Simulation summary

Formula	Space group	Theory	Result
KPaS2	R-3m	r²SCAN+rVV10	magnitude of the S quadrupole coupling constant 0.508 MHz; S NQR frequency ν_NQR (highest line) 0.285 MHz
Zr6VBi2	P-62m	DFT (r2SCAN)	magnitude of the Bi quadrupole coupling constant 44.7 MHz; Bi NQR frequency ν_NQR (highest line) 7.31 MHz
Cs2CrCl4F2	C2/m	r²SCAN+U+rVV10	magnitude of the Cr quadrupole coupling constant 31.8 MHz; Cr NQR frequency ν_NQR (highest line) 16.7 MHz; chlorine electric field gradient (V_zz) 14.7 ×10²¹ V/m²; quadrupole asymmetry parameter for chlorine 0.10; magnitude of the Cl quadrupole coupling constant 29.1 MHz; Cl NQR frequency ν_NQR (highest line) 14.6 MHz
Al2GeO5	Cmcm	DFT (r2SCAN)	magnitude of the Ge quadrupole coupling constant 24.7 MHz; Ge NQR frequency ν_NQR (highest line) 4.05 MHz
V2NiCu	P4/mmm	DFT (r2SCAN)	magnitude of the Ni quadrupole coupling constant 0.417 MHz; Ni NQR frequency ν_NQR (highest line) 0.209 MHz; copper electric field gradient (V_zz) -2.06 ×10²¹ V/m²; quadrupole asymmetry parameter for copper 0.00; magnitude of the Cu quadrupole coupling constant 11.0 MHz; Cu NQR frequency ν_NQR (highest line) 5.49 MHz
PtBiSb	P213	DFT (r2SCAN)	magnitude of the Sb quadrupole coupling constant 47.5 MHz; Sb NQR frequency ν_NQR (highest line) 14.2 MHz
SrTiTeO6	P-31c	DFT (r2SCAN)	magnitude of the O quadrupole coupling constant 5.60 MHz; O NQR frequency ν_NQR (highest line) 1.67 MHz
KNa(BH4)2	R-3m	DFT (r2SCAN)	magnitude of the Na quadrupole coupling constant 0.088 MHz; Na NQR frequency ν_NQR (highest line) 0.044 MHz; boron electric field gradient (V_zz) -0.24 ×10²¹ V/m²; quadrupole asymmetry parameter for boron 0.00; magnitude of the B quadrupole coupling constant 0.238 MHz; B NQR frequency ν_NQR (highest line) 0.119 MHz
CsLiAs	C2/m	r²SCAN+rVV10	magnitude of the Li quadrupole coupling constant 0.197 MHz; Li NQR frequency ν_NQR (highest line) 0.099 MHz; arsenic electric field gradient (V_zz) 31.2 ×10²¹ V/m²; quadrupole asymmetry parameter for arsenic 0.07; magnitude of the As quadrupole coupling constant 235 MHz; As NQR frequency ν_NQR (highest line) 117 MHz
ScMnRh6	P4/mmm	DFT (r2SCAN)	magnitude of the Mn quadrupole coupling constant 2.43 MHz; Mn NQR frequency ν_NQR (highest line) 0.730 MHz
InAlO3	P63/mmc	DFT (r2SCAN)	magnitude of the Al quadrupole coupling constant 6.81 MHz; Al NQR frequency ν_NQR (highest line) 2.04 MHz
Ca2PtInO6	P21/c	DFT (r2SCAN)	magnitude of the In quadrupole coupling constant 45.4 MHz; In NQR frequency ν_NQR (highest line) 7.41 MHz
CaCu4Sn2	I4/mcm	DFT (r2SCAN)	magnitude of the Cu quadrupole coupling constant 11.3 MHz; Cu NQR frequency ν_NQR (highest line) 5.80 MHz; tin electric field gradient (V_zz) -8.44 ×10²¹ V/m²; quadrupole asymmetry parameter for tin 0.56
ZrCu2Zn10	Fmmm	DFT (r2SCAN)	magnitude of the Cu quadrupole coupling constant 8.45 MHz; Cu NQR frequency ν_NQR (highest line) 4.69 MHz
TlFeBr4	I4_1/amd	r²SCAN+U+rVV10	magnitude of the Br quadrupole coupling constant 167 MHz; Br NQR frequency ν_NQR (highest line) 85.0 MHz
Sr2ZnAl4Si3	P-4m2	DFT (r2SCAN)	magnitude of the Zn quadrupole coupling constant 16.1 MHz; Zn NQR frequency ν_NQR (highest line) 4.83 MHz